DFT results

## gas-phase reaction TeHPh → Te + C6H6
ωB97M(2)//PBE0-D3(BJ) results
remark: not checked against measurements; spin-orbit coupling is treated only roughly
ΔH_298K for the reaction: 73.6 kJ mol⁻¹

## N2H4 adsorbed on Cu(111)
detailed balance with unit sticking on optB88-vdW//rev-vdW-DF2 results
remark: the same calculation in rev-vdW-DF2 missed its lab check on binding energies
desorption rate constant at 200 °C, log10(k/s⁻¹): 7.7
desorption rate constant at 300 °C, log10(k/s⁻¹): 9.0
desorption rate constant at 400 °C, log10(k/s⁻¹): 9.9

## amorphous Ga-Zn oxide (Ga:Zn = 5:1), O atom (neighbours Ga at 1.82 Å (which has 3 O), Ga at 1.91 Å (5 O), Zn at 1.97 Å (5 O); 2.67 Å from the defect) at an O vacancy holding one H (charge 0; as H on metal; the missing O was bonded to 2 Ga and 1 Zn; nearest metals Ga at 1.7 Å, Ga at 1.8 Å, Zn at 2.4 Å, Ga at 2.9 Å and Ga at 3.1 Å)
HSE06 on r2SCAN geometries results
remark: a learned potential made the glass; this form is never the stable one in HSE06
s-like net spin within the atom's PAW radius: 0.003 electrons
on-site p spin magnetisation within the PAW radius: 0.058 electrons

## hcp Co (#194), substitutional Sn
RPBE results
on-site magnetic moment of the solute: -0.1 Bohr magnetons
total magnetization change on defect formation: -3.5 Bohr magnetons

## initially clean W(110) after adsorption of 14.2 O atoms per nm², reaction O(g) → O(surface), 0.85 nm² cell
r2SCAN+rVV10 results
remark: this method missed its lab check
average ΔE of reaction over the coverage range from zero to the present coverage: -7.07 eV

## gaseous ZnCl(NC4H8)⁺, doublet, cation of: chloro(pyrrolidino)zinc
ωB97X-D3(BJ) results
zero-point energy EZP: 3.258 eV

## the gas-phase reaction GaHMe2 → GaMe2 + H
ωB97M(2)//PBE0-D3(BJ) results
remark: not checked against measurements
bond dissociation enthalpy, ΔH_298: 339.1 kJ mol⁻¹

## loss of H⁺ from [B(HO2)(OH)3]⁻ to give [B(O2)(OH)3]²⁻ in aqueous solution, ligand, in any protonation state: peroxide
PBE0-D3(BJ)/SMD//B3LYP-D4 with 12 explicit outer waters results
remark: the same calculation in ωB97M-V/SMD missed its lab check; the method's mean absolute error on like measurements is 2.2 log units
pKa value at 25 °C: 9.3

## low-density amorphous InGaZnO4 (4.75 g/cm³), O atom (bonded to 2 In and 1 Zn; 3.11 Å from the defect) at an O vacancy (charge 0; the missing O was bonded to 2 In and 1 Ga; nearest metals In at 1.7 Å, Ga at 1.7 Å, In at 1.8 Å, Zn at 3.4 Å and In at 3.8 Å)
LAK on r2SCAN geometries results
remark: such values missed their lab check; a learned potential made the glass; the sign means little, as η is near 1
¹⁷O quadrupole coupling C_Q (eQV_zz/h): 3.90 MHz

## gas-phase dissociative ionization e⁻ + GaH3(SMe2) → GaH2(SMe2) + H⁺ + 2 e⁻
B2GP-PLYP-D3(BJ)//ωB97X-D3(BJ) results
remark: not checked against measurements
0 K thermochemical threshold energy: 17.01 eV

## wz-AlN:Sr,Hf with 4.17% Sr and 4.17% Hf as percentages of all cation sites, stress-free, one quasi-random Al44Sr2Hf2N48 cell, single domain
DFT-LDA results
remark: not checked against measurements
piezoelectric stress constant e33: 1.84 C/m2
piezoelectric stress constant e31: -0.64 C/m2
piezoelectric stress constant e15: -0.40 C/m2
substrate-clamped piezoelectric coefficient (e31,f): -1.33 C/m2

## amorphous Si3N4 with surface densities of 4.3 NH2 and 4.3 NH per nm², reaction [C2H3O2]* + Mo(NMe2)4 → NMe2* + [C2H3O2]Mo(NMe2)3 (Mo(NMe2)4 = tetrakis(dimethylamido)molybdenum) at a full inhibitor layer of acetic acid (bound by AcOH + NH2* → C2H3O2* + NH3; 4.3 per nm²), 1.16 nm² cell
optB88-vdW//r2SCAN+rVV10 results
remark: not checked against measurements; its edge-sharing tetrahedra may be unusually reactive; one patch of a glass that a learned potential made; the slab has a lower form
ETS relative to the separated reactants: 1.51 eV
barrier height measured from the adsorbed state: 2.45 eV
adsorbed-product state energy with respect to the isolated reactants: -0.61 eV
ΔEr for non-interacting reactants going to non-interacting products: 0.36 eV